Calculations on a La_{i}^× center in tetragonal La2MgGe2 in #127 (supercell size: 30 atoms, reference: pure elements) with rev-vdW-DF2 (remark: doubtful: it includes the strain energy of another functional's geometry) yield a defect formation enthalpy ΔH_f of 2.2 eV.
With r²SCAN, we obtain for a Mg_{Cd}^× center (site 2 of 2) in monoclinic HgCd2Mg3Te6 in #8 (supercell size: 36 atoms, reference: pure elements) a defect formation enthalpy ΔH_f of -1.0 eV.
Calculations on a Pd_{i}^× center in monoclinic MoZrPdSe6 in #8 (supercell size: 27 atoms, reference: pure elements) with PET-MAD-S 1.6 (machine-learned potential) (remark: doubtful: it includes the strain energy of another functional's geometry) yield a defect formation enthalpy ΔH_f of -0.2 eV.
Calculations on a V_{Se}^× center in rhombohedral ordered SnS0.5Se0.5 in #160 (supercell size: 28 atoms, reference: pure elements) with rVV10 (remark: doubtful: it relaxed to a cell whose proportions differ from the given one's by over 8%) yield a defect formation enthalpy ΔH_f of 1.9 eV.
Calculations on a neutral Al vacancy in Cr6AlP in Pm-3 (32-atom cell, from the pure elements) with r²SCAN yield a defect formation enthalpy ΔH_f of 3.0 eV.
Calculations on a V_{Zn}^× center (site 8 of 8) in rhombohedral ordered ZnS0.625Se0.375 in #160 (supercell size: 48 atoms, reference: pure elements) with r2SCAN+D4 (remark: doubtful: it includes the strain energy of another functional's geometry) yield a defect formation enthalpy ΔH_f of 4.4 eV.
With MACE-MPA-0 (machine-learned potential), we obtain for an Y_{Sn}^× center (9-fold site) in tetragonal Sn3Y4La2O2 in #139 (supercell size: 33 atoms, reference: pure elements) a defect formation enthalpy ΔH_f of 3.9 eV.
Calculations on a Cu_{i}^× center in rhombohedral Ga7P6As in #160 (supercell size: 42 atoms, reference: pure elements) with PET-MAD-S 1.6 (machine-learned potential) yield a defect formation enthalpy ΔH_f of 1.5 eV.
With HSE06, we obtain for a V_{Ga}^× center (site 2 of 5) in trigonal Ga5InN5Sb in #156 (supercell size: 36 atoms, reference: pure elements) (remark: doubtful: it includes the strain energy of another functional's geometry) a defect formation enthalpy ΔH_f of 1.2 eV.
Calculations on a V_{In}^× center in tetragonal InTiZr2 in #123 (supercell size: 32 atoms, reference: pure elements) with PBEsol yield a defect formation enthalpy ΔH_f of 3.6 eV.
With r2SCAN+D4+SOC, we obtain for a Cd_{Hg}^× center in trigonal HgCd5S3Se3 in #156 (supercell size: 48 atoms, reference: pure elements) (remark: doubtful: it includes the strain energy of another functional's geometry) a defect formation enthalpy ΔH_f of -1.0 eV.
Calculations on an Al_{Rh}^× center in hexagonal Al3RhMg2 in #194 (supercell size: 36 atoms, reference: pure elements) with PET-OMat-S (machine-learned potential) yield a defect formation enthalpy ΔH_f of 2.6 eV.